Computed values

crystal	symmetry	method	remark	transverse elastic wave velocity in the polycrystal [km/s]	Debye temperature from elastic constants [K]
ordered AgHgPSe2.5S1.5	P1, no. 1	PET-OMAD-S+D3(BJ) (machine-learned potential)	-	1.706	204.0
Fr2MgTe2	Ibam, no. 72	DFT (PBEsol)	-	1.001	94.06
ScGe2TaO6	Amm2, no. 38	DFT (r2SCAN)	-	2.577	362.3
LaLuCu2O2Te2	P4mm, no. 99	DFT (PBEsol)	doubtful: two programs disagree under PBEsol	1.769	223.8